First-principles data

With DFT-r2SCAN, we obtain for a (110) slab of AuCu3 (Pmmm, no. 47) (4.3 Å thick layer) a theoretical band gap of 0.0 eV. Experiment gives bulk AuCu3 (phase not stated) a band gap of 0 eV (metallic, no gap).
With PET-MAD-S 1.6 (machine-learned potential), we obtain for neutral antisite lanthanum on the gallium sublattice (4-fold site) in La2Au4Ga3Si (P-4m2, no. 115) (pure-element reservoirs, 30-atom supercell) a formation energy of 1.4 eV.
Calculations on a (11-20) slab of GaAl3P2As2 (P3m1, no. 156) (9.8 Å thick layer) with DFT-r2SCAN yield a theoretical band gap of 1.9 eV.
With DFT-HSE06, we obtain for an isolated sheet of ordered MoSe0.5Te1.5 (remark: doubtful) a work function of 4.4 eV.
With PBEsol+DMFT, we obtain for Sr2Ca2FePtO8 (Amm2) a largest lasting moment of a d shell in the paramagnet of 3.745 μB and a largest instantaneous moment of a d shell of 3.888 μB.
With DFT-HSE06, we obtain for the (110) surface of FeCo2Ni2 (I4mm) (3.5 Å film) (remark: doubtful: it includes the strain energy of another functional's geometry) a surface energy of 1.7 J/m2.
With DFT-r2SCAN, we obtain for a neutral platinum vacancy (next to 8 Fe and 4 Ni) in Fe3Pt2Ni3 (P4mm, no. 99) (pure-element reservoirs, 32-atom supercell) a formation energy of 2.8 eV.
With r2SCAN+rVV10, we obtain for a titanium dopant on a chromium site in Ca2CrTaO6 (C2/m, no. 12) (1 of 4 replaced) (remark: not the ground state) a substitution energy of -1.6 eV.
Calculations on an antimony dopant on a zinc site (site 1 of 2) in ordered Cd0.25Zn0.75S (P-4m2, no. 115) (1 of 12 replaced) with PET-OMat-S (machine-learned potential) yield a substitution energy of 3.0 eV.
With DFT (LDA), we obtain for a (100) slab of WRhPt (I4mm, no. 107) (4.1 Å thick layer) a density of states within about 0.2 eV of the Fermi level of 1.014 states/eV per atom.
With DFT-HSE06, we obtain for a (010) slab of Nb2VSe4 (C2/m, no. 12) (3.4 Å thick layer) (remark: not the ground state) a magnetic moment of 0.4 μB/atom.
With DFT-PBEsol, we obtain for a (11-20) slab of NbRuGe (P-6m2, no. 187) (4.2 Å thick layer) (remark: doubtful) a density of states within about 0.2 eV of the Fermi level of 0.915 states/eV per atom.